DFT results

Formula  Case  Method  Remark  Result
Ti at the Σ13 symmetric tilt grain boundary of fcc Cu with boundary plane (431) and tilt axis [-111]  substitutional at a Cu site 1.6 Å from the GB plane, one solute per 0.98 nm²  DFT-r2SCAN  this method missed its lab check  segregation energy from a substitutional site in bulk Cu (negative if bound) -0.42 eV
Ni segregant at the Ta-terminated Cu(111)/WC-type TaN(0001) coincidence interface  Γ = 1/0.66 atoms/nm², 4:3 interface supercell, twisted by 30°, TaN lattice strained -0.6% and -0.6%  RPBE  not checked against measurements; an idealized interface, with no sites tried inside the TaN  segregation energy from a substitutional site in bulk Cu (negative if bound) (most stable site) -0.27 eV
Cl at the Cu(111)/TiN(111) coincidence interface with N-terminated TiN  Γ = 1/0.66 atoms/nm², 4:3 interface supercell, twisted by 30°, TiN lattice strained -2.4% and -2.4%  DFT-r2SCAN  not checked against measurements; an idealized interface, with no sites tried inside the TiN  segregation energy from a substitutional site in bulk Cu (negative if bound) (most stable site) -0.45 eV